First-principles data

Within GGA-PBEsol, a neutral Pd vacancy in BaPd2Al5 in Immm (32-atom cell, from the pure elements) is found to have an E$_{form}$ of 2.69 eV.

the AuTe₂Cl(010) surface in Cm, No. 8 (4.0 Å thick) was studied in HSE06 (remark: doubtful), where its E$_{vac}$ − E$_{CBM}$ equals 5.27 eV.

The $\mathrm{As_{Se}}$ defect in a sheet of Bi$_2$S$_2$Se (1 of 7 replaced) was studied in HISS, where its E$_{vac}$ − E$_{CBM}$ equals 6.43 eV.

The $\mathrm{Mg_{Ti}}$ defect in D019 Ti$_3$Al (1 of 18 replaced) was studied in LDA, where its calculated occupied-unoccupied gap equals 0.000 eV.

Vanadium replacing Mo (site 1 of 3) in ordered W$_{0.25}$Mo$_{0.75}$S$_{0.25}$Se$_{1.75}$ in #156 (1 of 12 replaced) was studied in r²SCAN+rVV10 (remark: doubtful: it includes the strain energy of another functional's geometry), where its energy of substitution equals -0.01 eV.

Within r²SCAN, the La-Rh-Pd-Ga compound LaRhPdGa$_2$ in #129 is found to have an electronic density of states near the Fermi level (within about 0.4 eV) of 0.509 states/eV per atom.

Within r²SCAN, B2 CoAl in Pm-3m is found to have an electronic density of states near the Fermi level (within about 0.4 eV) of 0.459 states/eV per atom, a G$_H$ of 139.9 GPa, a modulus of elasticity (Hill average) of 340.3 GPa, an elastic stiffness c11 of 349.4 GPa, an elastic stiffness c12 of 124.6 GPa and an elastic stiffness c44 of 162.0 GPa. As measured, it has a Young's modulus of 300 GPa.

A (010) slab of BaSr$_2$FeO$_5$ (barium strontium iron oxide) (thickness ≈ 12 Å, indices referred to the ordered cell) was studied in vdW-DF-cx, where its largest atomic spin magnetic moment equals 3.554 μB.

The (001) face of Ni$_8$Sn$_2$Sb (nickel tin antimonide) in #71 (t$_{film}$ = 5.5 Å) was studied in PBEsol+DMFT, where its max. long-lived d moment (PM state) equals 0.207 μB, its maximum short-time (τ = 0) d-shell moment equals 0.975 μB and its effective mass enhancement equals 1.784.

The (010) surface of RuNiCu in Imm2 (5.4 Å film) was studied in MACE-MPA-0 (machine-learned potential), where its surface energy σ equals 1.99 J m-2.

Within r²SCAN, the (110) face of Hf-V-Zn compound Hf$_2$VZn in #123 (t$_{film}$ = 16.2 Å) (remark: doubtful) is found to have a surface energy σ of 1.31 J m-2.

Within HISS, the (010) face of GdO$_2$ (gadolinium oxide) in #12 (t$_{film}$ = 5.8 Å) (remark: doubtful: it includes the strain energy of another functional's geometry) is found to have a surface energy σ of 1.39 J m-2.

Within r²SCAN+rVV10, the $\mathrm{Tl_{Hg}}$ defect in stannite-type Cu$_2$HgGeTe$_4$ (1 of 4 replaced) is found to have an energy of substitution of 0.36 eV.

The (001) face of Ni$_4$ZnO$_5$ (nickel zinc oxide) in #71 (t$_{film}$ = 7.3 Å) was studied in GGA-PBEsol (remark: not the ground state; doubtful), where its surface energy σ equals 1.30 J m-2.

Within HISS, the (110) face of V-Pd compound V$_2$Pd$_5$ in #15 (t$_{film}$ = 8.7 Å) (remark: doubtful) is found to have a work function Φ of 4.49 eV.

Within v2-sregTM, Ge substituting for P in PH4I in P4/nmm (1 in 8) is found to have a total spin magnetic moment of the cell of 0.986 μB and a largest atomic spin magnetic moment of 0.075 μB.

Within GGA-PBEsol, In$_4$NP$_2$As in #8 is found to have an elastic-constant Debye temperature T$_D$ of 275.5 K.

the Pd-Bi compound Pd$_4$Bi$_3$ in #139 was studied in GGA-PBEsol, where its electronic density of states near the Fermi level (within about 0.4 eV) equals 0.360 states/eV per atom.

A (100) film of Sc2AlN3 (about 11 Å thick ({211} on the underlying cubic axes), with Y for the outermost Sc) was studied in GGA-PBEsol, where its electronic density of states near the Fermi level (within about 0.2 eV) equals 0.299 states/eV per atom.

Within rVV10, the neutral $\mathrm{Pb_{Se}}$ defect (next to 3 Pb) in a sheet of PbSnSe$_2$ (lead tin selenide) (36-atom simulation cell) (remark: doubtful) is found to have a work function Φ of 5.54 eV.

Within AM05, the neutral $\mathrm{v_{Cr}}$ defect (site 4 of 4) in KCr$_3$S$_5$ (potassium chromium sulfide) in #12 (36-atom simulation cell) (remark: not the ground state) is found to have a calculated occupied-unoccupied gap of 0.000 eV.

Mg$_2$CdS$_3$ (magnesium cadmium sulfide) in #43 was studied in HSE06, where its lattice parameter along the a axis equals 8.108 angstrom, its lattice parameter b equals 24.32 angstrom, its cell parameter along the c axis equals 11.47 angstrom, its density ρ equals 3.021 g/cm³, its mean distance to the closest neighbouring atom equals 2.465 angstrom and its minimum nearest-neighbour distance equals 2.445 angstrom.

Within HSEsol, Cu$_3$O (copper oxide) in #162 is found to have a calculated bandgap of 0.00 eV.

Within GGA-PBEsol, a (11$\bar{2}$0)-oriented Sc$_2$AsSe surface in #166 (t$_{film}$ = 5.7 Å) is found to have a surface energy σ of 1.30 J m-2.

Within r²SCAN, the neutral $\mathrm{v_{Fe}}$ defect in Ta-Fe-Pt compound TaFePt$_2$ in #139 (36-atom simulation cell) is found to have a mean outward NN displacement Δr around the defect of -0.019 angstrom and a largest host-atom relaxation distance of 0.062 angstrom.

Within HISS, the (110) face of Hf-Pd-Cu compound HfPdCu in #107 (t$_{film}$ = 14.3 Å) (remark: doubtful: it includes the strain energy of another functional's geometry) is found to have a surface energy σ of 1.76 J m-2.

Within optB88-vdW+U, cubic perovskite SrFeO$_3$ in #221 is found to have an electronic density of states near the Fermi level (within about 0.4 eV) of 0.244 states/eV per atom, a spin polarization near the Fermi level of 28.96 % and a largest atomic spin magnetic moment of 3.714 μB. When it is measured, the ordered moment is 2.7 μB (cubic perovskite, for Fe, spiral order, near-stoichiometric oxygen).

Within r²SCAN, ordered OsSi$_{0.25}$Ge$_{0.75}$ in #146 is found to have a cell volume per atom of 14.5 A^3/atom.

a (110)-oriented SrHN surface in #107 (t$_{film}$ = 7.9 Å) was studied in r²SCAN (remark: doubtful: the cell's symmetry or starting geometry may have kept it from a lower structure), where its calculated bandgap equals 1.10 eV.

The (10$\bar{1}$0) face of BaHfS$_3$ (barium hafnium sulfide) in #167 (t$_{film}$ = 4.1 Å) was studied in PET-MAD-S 1.6 (machine-learned potential), where its surface energy σ equals 0.50 J m-2.

Within vdW-DF2, the Mn-Ag-Au-Cu compound MnAg$_7$AuCu$_2$ in #8 is found to have a calculated bandgap of 0.00 eV.

Within SG4, the (010) surface of ZrTi4Ir in C2/m (9.0 Å film) is found to have an electronic density of states near the Fermi level (within about 0.2 eV) of 1.333 states/eV per atom.